DFT results

Task: estimate the WC result for the (110) surface of ZrPtGe (F-43m) (8.7 Å film).
Answer: EA 3.60 eV